Ga2GeO5 (Pnnm): calculated and measured properties

Density. Calculations give 4.92 g/cm³ with DFT-HSE06, 4.94 g/cm³ with DFT-r2SCAN, 4.95 g/cm³ with derived from the RPA on the volume (on r²SCAN's orbitals), 4.98 g/cm³ with r²SCANh, 4.98 g/cm³ with r²SCAN+rVV10 and 4.94 g/cm³ with r²SCAN+U. Experiment gives 4.98 g/cm³.